compound, symmetry, case, theory, remark, result, experiment
Mo3GaC2, P63/mmc, -, PBEsol, -, electronic density of states near the Fermi level (within about 0.4 eV) 0.658 states/eV per atom; Hill-averaged shear modulus G_H 115.1 GPa; Young's modulus (Voigt–Reuss–Hill average) 297.4 GPa; C11 390.3 GPa; C12 170.7 GPa; C13 166.6 GPa, -
tetragonal Al1 Cu3, #123, -, WC+SOC, -, electronic density of states near the Fermi level (within about 0.4 eV) 0.297 states/eV per atom, -
tetragonal Cd1 Fe1 Sn1, #129, -, TASK, -, electronic density of states near the Fermi level (within about 0.4 eV) 0.500 states/eV per atom; largest local magnetic moment (spin contribution) 3.117 Bohr magnetons, -
monoclinic Au1 Zr2, #12, -, r²SCAN+SOC, -, electronic density of states near the Fermi level (within about 0.4 eV) 0.611 states/eV per atom, -
trigonal As3 B2 In4 Sb3, #156, -, PBEsol, doubtful, electronic density of states near the Fermi level (within about 0.4 eV) 0.216 states/eV per atom, -
tetragonal Mo1 Ta3, #123, -, LDA+SOC, -, electronic density of states near the Fermi level (within about 0.4 eV) 1.127 states/eV per atom, -
L10 MnPd, -, -0.5% biaxial strain in the (001) plane, LAK, -, electronic density of states near the Fermi level (within about 0.4 eV) 0.309 states/eV per atom; largest local magnetic moment (spin contribution) 4.130 Bohr magnetons, "unstrained MnPd (CuAuI type, P4/mmm): ordered moment 4.4 μB (for Mn, 298 K, neutron diffraction)"
orthorhombic B4 Ca2 Co4 N1 O1, #65, -, WC, -, electronic density of states near the Fermi level (within about 0.4 eV) 0.525 states/eV per atom, -
monoclinic Ca2 Cd1 Pd2, #12, -, HSE06, -, electronic density of states near the Fermi level (within about 0.4 eV) 0.356 states/eV per atom, -
tetragonal Al1 In1 Zn1, #129, -, HSE06, doubtful, electronic density of states near the Fermi level (within about 0.4 eV) 0.290 states/eV per atom, -
tetragonal Co1 Ir1 Sc3 Sn1, #139, -, r2SCAN, doubtful: it relaxed to a cell whose proportions differ from the given one's by over 8%, electronic density of states near the Fermi level (within about 0.4 eV) 0.351 states/eV per atom; spin polarization near E_F 20.23 %; Hill-averaged shear modulus G_H 49.97 GPa; Young's modulus (Voigt–Reuss–Hill average) 129.8 GPa; highest Γ-point phonon frequency of the simulation cell 305.6 cm-1; largest local magnetic moment (spin contribution) 1.630 Bohr magnetons, -
tetragonal Co1 Cr6 Mn1 Sn4, #107, -, r2SCAN, doubtful, electronic density of states near the Fermi level (within about 0.4 eV) 0.673 states/eV per atom; spin polarization near E_F 46.48 %; largest local magnetic moment (spin contribution) 2.654 Bohr magnetons, -
monoclinic In4 Pb1, #12, -, HSE12, -, electronic density of states near the Fermi level (within about 0.4 eV) 0.395 states/eV per atom, -
monoclinic Al1 Nb2 Ru6 Ti3, #12, -, HSE06, -, "electronic density of states near the Fermi level (within about 0.4 eV) 0.223 states/eV per atom; highest Γ-point phonon frequency of the simulation cell 334.3 cm-1; E_mix (ref. TiNbRu2 and TiAlRu2, both P4/mmm) -96.47 meV atom⁻¹", -
monoclinic Bi1 In1 O2, #12, -, PBEsol, -, electronic density of states near the Fermi level (within about 0.4 eV) 0.148 states/eV per atom; highest Γ-point phonon frequency of the simulation cell 511.7 cm-1, -
Pt2Si, I4/mmm, -, PBEsol, -, electronic density of states near the Fermi level (within about 0.4 eV) 0.265 states/eV per atom, -
MgInGa4S8, F-43m, "-3% uniaxial strain along [111], other dimensions held", LAK, -, electronic density of states near the Fermi level (within about 0.4 eV) 0.172 states/eV per atom, -
Cu4Ni2Sn3Sb3, R32, -, r2SCAN, -, "electronic density of states near the Fermi level (within about 0.4 eV) 0.384 states/eV per atom; highest Γ-point phonon frequency of the simulation cell 241.4 cm-1; E_mix (ref. Ni2SnSb and Cu2SnSb, both P-6m2) 1.934 meV atom⁻¹", -
monoclinic Ag3 Cu2, #12, -, r²SCAN+SOC, -, electronic density of states near the Fermi level (within about 0.4 eV) 0.266 states/eV per atom, -
Ru4Cu3NiP4, P-43m, -, r2SCAN, doubtful, electronic density of states near the Fermi level (within about 0.4 eV) 0.393 states/eV per atom, -
HfZr5Rh4Cu2, I4mm, +1.5% biaxial strain in the (110) plane, r²SCAN-L, -, electronic density of states near the Fermi level (within about 0.4 eV) 0.877 states/eV per atom, -
TaRuNiCu, P-1, -, r2SCAN, -, electronic density of states near the Fermi level (within about 0.4 eV) 0.330 states/eV per atom; highest Γ-point phonon frequency of the simulation cell 260.7 cm-1, -
monoclinic As2 P1 Sc6 Se3, #12, +2.4% uniaxial strain along [100], r2SCAN, -, electronic density of states near the Fermi level (within about 0.4 eV) 0.408 states/eV per atom; elastic strain energy 5.243 meV atom⁻¹; uniaxial normal stress (compression negative) 3.477 GPa, -
rhombohedral O6 Ti3 V1, #146, -, TASK, -, electronic density of states near the Fermi level (within about 0.4 eV) 0.388 states/eV per atom; spin polarization near E_F -51.14 %; largest local magnetic moment (spin contribution) 2.326 Bohr magnetons, -
rhombohedral Te6 Ti1 Zr2, #148, -, r²SCAN+rVV10, -, electronic density of states near the Fermi level (within about 0.4 eV) 0.385 states/eV per atom; highest Γ-point phonon frequency of the simulation cell 232.8 cm-1, -
monoclinic Nb2 O7 Sc2, #12, -, SOGGA, -, electronic density of states near the Fermi level (within about 0.4 eV) 0.277 states/eV per atom, -
AlB2-type vanadium diboride, #191, -, rev-vdW-DF2, -, electronic density of states near the Fermi level (within about 0.4 eV) 0.400 states/eV per atom, -
rhombohedral O3 Rb1 Ru1, #166, -, LDA, -, electronic density of states near the Fermi level (within about 0.4 eV) 0.363 states/eV per atom, -
CuAl2-type Zr2Ni, -, -, vdW-DF3-opt2, -, electronic density of states near the Fermi level (within about 0.4 eV) 1.117 states/eV per atom, -
orthorhombic As4 Ba1 Cr2 Cu2 Sr1, #21, -, HSE06, -, "electronic density of states near the Fermi level (within about 0.4 eV) 0.280 states/eV per atom; spin polarization near E_F 86.62 %; largest local magnetic moment (spin contribution) 3.471 Bohr magnetons; E_mix (ref. BaCuCrAs2 and SrCuCrAs2, both I-4m2) 4.725 meV atom⁻¹", -
Sc5Nb2O12, C2/m, -0.5% biaxial strain in the (100) plane, r²SCAN+D3(BJ), -, electronic density of states near the Fermi level (within about 0.4 eV) 0.059 states/eV per atom; elastic strain energy 0.508 meV atom⁻¹; half-trace of the in-plane stress tensor (compression negative) -1.437 GPa, -
monoclinic Hf1 Se2 Sn1 Te2, #12, -, HISS, -, electronic density of states near the Fermi level (within about 0.4 eV) 0.100 states/eV per atom, -